First-principles data

We ran CCSD(T)//PBE0-D3(BJ) on the gas-phase reaction Cu(acac)(C2Me2) → Cu(acac) + butyne (C2Me2: 2-butyne, acac: acetylacetonato, butyne: 2-butyne) and found that its BDE at 298 K is 164.3 kJ mol⁻¹.

We ran PBEsol on an Er substitutional on Ga in alpha-GaN (charge state q = 0) (remark: from a small supercell, whose images affect the defect strongly) and found that its on-site force constant of Er along the softest direction is 19.3 eV/Å², its on-site force constant of Er along the intermediate principal axis is 22.7 eV/Å² and its maximum principal value of the onsite force-constant tensor Φii of the erbium atom is 22.7 eV/Å².

When an In atom (bonded to 6 O at 2.13 to 2.59 Å) in amorphous In-Ga-Zn-O (In:Ga:Zn = 2:2:1) (defect-free, melt-quenched sample 8) is calculated with LAK on r²SCAN geometries (remark: such values missed their lab check, which had only other elements; a learned potential made the glass), the indium-115 quadrupolar coupling C_Q is 167 MHz.

When HfCo₂Si₂ (No. 139) is calculated with PBEsol, the lattice parameter a is 3.6905 Å and the c-axis lattice parameter is 9.5274 Å.

We ran ωB97M-V//ωB97X-D3(BJ) on MnF₄⁻(g) → MnF₃⁻(g) + F(g) (remark: not checked against measurements) and found that its dissociation energy at 0 K is 3.99 eV.

We ran RPBE//r²SCAN+rVV10 on the reaction Sn* + 4 F* + 2 Al(CH3)3(g) → Sn vacancy + SnF2(CH3)2(g) + 2 AlF(CH3)2(g) at a top Sn atom (originally bonded to 6 F) on SnF₄ surface with (001) orientation (1.65 nm² slab cell) (remark: r2SCAN+rVV10 missed its lab check on which materials etch) and found that its overall reaction energy per removed atom is -1.66 eV.

We ran r2SCAN on an In atom (bonded to 6 O; 3.87 Å from the defect) at an O vacancy holding two H (charge +2; as one H on metal and a hydroxyl; the missing O was bonded to 3 In and 1 Zn; nearest metals In at 1.9 Å, In at 2.3 Å, Zn at 2.6 Å, In at 2.8 Å and In at 3.4 Å) in amorphous In-Ga-Zn-O (In:Ga:Zn = 10:1:1) (remark: such values missed their lab check, which had only other elements; a learned potential made the glass) and found that its indium-115 quadrupolar coupling C_Q is -348 MHz and its asymmetry parameter of the nuclear quadrupole interaction is 0.24.

When A15 Mo₃Ge (No. 223) (Fuchs–Sondheimer p = 0, no grain-boundary scattering, averaged over orientations) is calculated with PBEsol + a Boltzmann size-effect model (remark: not checked against measurements; its bulk resistivity comes from a calculation that missed its lab check), the 295 K resistivity of a square nanowire, 5 nm × 5 nm cross-section is 32.6 μΩ cm, the 295 K resistivity of a square nanowire, 10 nm × 10 nm cross-section is 23.3 μΩ cm, the 295 K resistivity of a square nanowire, 20 nm × 20 nm cross-section is 18.8 μΩ cm and the 295 K resistivity of a square nanowire, 50 nm × 50 nm cross-section is 16.2 μΩ cm.